(-111) facet of monoclinic HfO2, bare before replacement of O by 2 F at 10.7 nm⁻², recoil ejection of HfF5 from the surface, HfF5 kicked as a unit along the outward surface normal, shared ligands included, bound by 2 Hf-F and 3 F-Hf bonds, Hf 1.89 Å below the topmost atom, 1.31 nm² supercell, T = 0 K by HSE06 on r²SCAN geometries (remark: not checked against measurements) => unrelaxed removal energy of neutral HfF5 (all atoms fixed) 13.95 eV
initially bare Mo(110), then modified (added S: 4.8 per nm²), recoil ejection of Mo from the surface, kick along the outward normal to the Mo atom, which has 10 Mo-Mo and 1 Mo-S bonds to the surface and lies 1.83 Å below the highest atom, 0.84 nm² cell at 0 K by DFT (r2SCAN) (remark: this method missed its lab check on differences between elements' cohesive energies) => unrelaxed removal energy of neutral Mo (all atoms fixed) 7.12 eV